formula	space group	case	theory	remark	result
Hf2ZrCoCu2Al3	Amm2	(010) surface, 11.1 Å film	DFT-r2SCAN	-	surface energy 2.15 J/m2
Al1 Si2 Ta5	Fmmm	lead dopant on an aluminum site (Pb<sub>Al</sub>), 1 in 4	DFT-PBEsol	-	substitution energy 1.93 eV
CoPt9Sn2	P4/mmm	neutral Co-on-Sn antisite, 24-atom cell	DFT-r2SCAN	not the ground state; doubtful	net spin moment of the cell 10.79 μB
Co1 Cr5	Cmmm	(100)-oriented surface, 5.9 Å film	PBEsol+DMFT	-	largest lasting moment of a d shell in the paramagnet 1.291 μB; largest instantaneous moment of a d shell 2.494 μB; mass enhancement of the quasiparticles 2.016
Au4CuGa	Cmmm	(010) surface, 5.4 Å film	DFT-HSE06	-	density of states within about 0.2 eV of the Fermi level 0.250 states/eV per atom
In1 Nb1 O4	C2/m	cadmium dopant on an indium site (Cd<sub>In</sub>), 1 in 6	DFT-HSE06	doubtful: it includes the strain energy of another functional's geometry	substitution energy 3.99 eV
Ba1 Cr1 F8 Sr2	P-1	(110)-oriented surface, 10.6 Å film	DFT-r2SCAN	-	surface energy 0.36 J/m2
Hf1 Nb1 Sn1 Ti1	-	(110)-cut slab, about 12 Å thick, with Pb for the outermost Sn	DFT-HSE06	-	density of states within about 0.2 eV of the Fermi level 0.656 states/eV per atom
Ag2 Rh1 Sr4	-	(110)-cut slab, about 13 Å thick (on the ordered crystal's own axes), with Ca for the outermost Sr	DFT-HSE06	-	work function 2.79 eV
As1 Sb3 Te3	C2/m	neutral arsenic vacancy (V<sub>As</sub>), 42-atom cell	HSE06+D3(BJ)	-	density of states within about 0.4 eV of the Fermi level 0.197 states/eV per atom
Al1 Cu1 Pt2	P4/mmm	manganese dopant on a copper site (Mn<sub>Cu</sub>), 1 in 8	DFT-PBEsol	-	density of states within about 0.4 eV of the Fermi level 0.249 states/eV per atom; spin polarisation near the Fermi level -10.62 %; net spin moment of the cell 4.011 μB; largest spin moment on one atom 3.589 μB
Al4 Au3 Ga1 La2	P-4m2	neutral aluminum antisite on the lanthanum site (Al<sub>La</sub>), 30-atom cell	r2SCAN+SOC	-	density of states within about 0.4 eV of the Fermi level 0.405 states/eV per atom
TaNi2Te2	Pnma	sheet, 1 layer	HSE12s	-	density of states within about 0.2 eV of the Fermi level 0.320 states/eV per atom
Hf1 Sc1 Zr6	P-6m2	molybdenum dopant on a zirconium site (Mo<sub>Zr</sub>) (site 1 of 2), 1 in 18	r2SCAN+SOC	-	density of states within about 0.4 eV of the Fermi level 0.930 states/eV per atom
Hf1 Sn1 Te4	P3m1	aluminum dopant on a tin site (Al<sub>Sn</sub>), 1 in 4	r2SCAN+rVV10	doubtful: it includes the strain energy of another functional's geometry	substitution energy -0.53 eV
Ag2 La1 Zn1	R-3m	(11-20)-oriented surface, 11.4 Å film	DFT-HSE06	doubtful: it includes the strain energy of another functional's geometry	surface energy 0.92 J/m2